Compound  Symmetry  System  experiment  Method  Remark  Result
Al2Fe3Hf  Cmmm, #65  -  -  PBEsol  -  electronic DOS in a window of about ±0.4 eV centered on the Fermi energy 1.003 states/eV per atom; spin polarization around the Fermi energy -42.79 %; maximum phonon frequency at Γ (simulation cell) 363.5 cm^-1; maximum site-projected spin moment 0.704 μ_B
Cu4Si2S4TeSe  Cm, #8  -  -  PBEsol  doubtful  static dielectric constant 12.4
gadolinium disilicate  C2/m, #12  -  -  mTASK  -  magnetization M 1.27 Bohr magnetons per atom
Zn2Ni3Mo  P4/mmm, #123  -  -  HSE06  doubtful: it includes the strain energy of another functional's geometry  formation energy -0.12 eV/atom
PdV2BaO8  P-3, #147  +2% equibiaxial strain in (11-20), other strain components zero  -  PBEsol  -  lowest zone-centre optic mode frequency (negative when imaginary) 53.99 cm^-1; direction-averaged optical dielectric constant 5.595; direction-averaged n(0) 2.365
SnGe4C  I-4m2, #119  at a pressure of 1 GPa  -  HSE06  -  electronic DOS in a window of about ±0.2 eV centered on the Fermi energy 0.079 states/eV per atom
GaIr3Gd2  R-3m, #166  -  -  PBEsol+U  -  magnetization M 2.37 Bohr magnetons per atom
MoSi2-type AlAu2  I4/mmm, #139  (001) plane strained biaxially by +0.5%  -  LDA  -  lowest zone-centre optic mode frequency (negative when imaginary) 103.5 cm^-1
WTi5C3  P3m1, #156  -  -  r2SCAN  -  formation energy -0.67 eV/atom
ordered BeSe0.4Te0.6  I-4m2, #119  at a pressure of 12 GPa  -  r2SCAN  -  length of lattice vector a 3.704 angstrom; unit-cell edge length c 25.95 angstrom; calculated density 5.464 g/cm3; average nearest-neighbor distance ⟨dNN⟩ 2.248 angstrom; minimum distance from Be to its nearest neighbors 2.185 angstrom; longest center-to-vertex distance in the Be coordination polyhedron 2.321 angstrom
trigonal iron thiogallate  -  -  -  r2SCAN+rVV10  -  formation energy -0.74 eV/atom
Bi4Ga4HgSe  R3m, #160  -  -  PBEsol  -  C44 17.39 GPa; ν_VRH 0.310; longitudinal wave velocity of the polycrystalline aggregate 3.004 km/s; transverse wave speed cT in a polycrystalline solid 1.577 km/s; Debye temperature from elastic wave velocities 166.8 K
AlAuTa  P4/nmm, #129  -  -  r2SCAN  -  formation energy -0.26 eV/atom
Sn2GeC5  P3m1, #156  -  -  LDA  -  formation energy 1.17 eV/atom
BiBa2O6  Fm-3m, #225  -  -  r2SCAN  -  mean atomic volume 16.4 Å³ per atom
manganese monotelluride  Cmc21, #36  uniaxial strain ∥ [100]: +2.4%  unstrained MnTe (hexagonal, P63/mmc): density 6 g/cm³ (298 K)  PBEsol  -  length of lattice vector a 4.485 angstrom; length of lattice vector b 7.288 angstrom; unit-cell edge length c 7.129 angstrom; calculated density 5.204 g/cm3; average nearest-neighbor distance ⟨dNN⟩ 2.658 angstrom; minimum distance from Te to its nearest neighbors 2.658 angstrom